Calculated properties

When a trigonal Pd-Ni compound PdNi2(10-10) slab (space group P-3m1, trigonal) (9.1 Å film) is calculated with DFT-r2SCAN, the density of states within about 0.2 eV of the Fermi level is 0.966 states/eV per atom, the spin polarisation near the Fermi level is -67.18 % and the largest spin moment on one atom is 0.946 μB.
When an atomically thin sheet of monoclinic HfZrNbTe6 (hafnium zirconium niobium telluride) (space group Cm, monoclinic) (2 layers) is calculated with DFT-PBE, the density of states within about 0.2 eV of the Fermi level is 0.534 states/eV per atom.
When CdI2-type ferrous bromide (space group P-3m1, trigonal) is calculated with DFT (LDA), the density of states within about 0.2 eV of the Fermi level is 1.274 states/eV per atom, the mean Fermi velocity is 0.813 10⁵ m/s, the spin polarisation near the Fermi level is -100 % and the largest spin moment on one atom is 3.327 μB. As measured, it has an ordered moment of 4.4 μB (CdI2 type, for Fe, extrapolated to 0 K).
We ran DFT (LDA) on a FeB-type titanium monosilicide(100) slab (space group Pnma, orthorhombic) (9.8 Å film) and found that its density of states within about 0.2 eV of the Fermi level is 0.586 states/eV per atom.
When the (100) surface of orthorhombic TiNiSi2 (titanium nickel silicide) (space group Pmn21, orthorhombic) (7.6 Å film) is calculated with vdW-DF-cx, the density of states within about 0.2 eV of the Fermi level is 0.469 states/eV per atom.
When an orthorhombic Hf4CN(010) slab (space group Cmmm, orthorhombic) (3.8 Å film) is calculated with DFT-PBE, the density of states within about 0.2 eV of the Fermi level is 0.968 states/eV per atom.
When the (001) surface of cubic NiH (nickel hydride) (space group Fm-3m, cubic) (7.4 Å film) is calculated with BLYP (remark: doubtful), the density of states within about 0.2 eV of the Fermi level is 0.566 states/eV per atom.
We ran DFT-PBEsol on tetragonal MnFeSe2 (manganese iron selenide) (space group P-4m2, tetragonal) and found that its density of states within about 0.2 eV of the Fermi level is 0.811 states/eV per atom, its mean Fermi velocity is 2.616 10⁵ m/s, its spin polarisation near the Fermi level is 7.89 % and its largest spin moment on one atom is 1.877 μB.
We ran DFT-PBE on gamma-titanium aluminide (space group P4/mmm, tetragonal) and found that its density of states within about 0.2 eV of the Fermi level is 0.908 states/eV per atom and its mean Fermi velocity is 3.658 10⁵ m/s.
We ran PBE+D3(BJ) on an atomically thin sheet of monoclinic ZrMoSe4 (zirconium molybdenum selenide) (space group Cm, monoclinic) (2 layers) and found that its density of states within about 0.2 eV of the Fermi level is 0.550 states/eV per atom.
We ran DFT-PBE on an orthorhombic Sr-Pt-In compound SrPtIn2(001) slab (space group Cmcm, orthorhombic) (4.0 Å film) (remark: doubtful) and found that its density of states within about 0.2 eV of the Fermi level is 1.115 states/eV per atom.
We ran DFT-PBE on orthorhombic V-Pt-Ni compound VPtNi (space group Imm2, orthorhombic) and found that its density of states within about 0.2 eV of the Fermi level is 0.837 states/eV per atom and its mean Fermi velocity is 3.471 10⁵ m/s.
We ran DFT-PBE on the (001) surface of C54 TiSi2 (space group Fddd) (4.3 Å film) and found that its density of states within about 0.2 eV of the Fermi level is 0.776 states/eV per atom.
We ran DFT-PBE on L12 Fe3Ni and found that its density of states within about 0.2 eV of the Fermi level is 1.213 states/eV per atom, its spin polarisation near the Fermi level is -59.38 % and its largest spin moment on one atom is 2.552 μB.
We ran DFT-PBE on tetragonal Ir-Mn compound IrMn (space group P4/mmm, tetragonal) and found that its density of states within about 0.2 eV of the Fermi level is 0.917 states/eV per atom, its mean Fermi velocity is 5.116 10⁵ m/s and its spin polarisation near the Fermi level is 15.41 %.
We ran DFT (LDA) on monoclinic Ti-W compound TiW3 (space group C2/m, monoclinic) and found that its density of states within about 0.2 eV of the Fermi level is 0.690 states/eV per atom.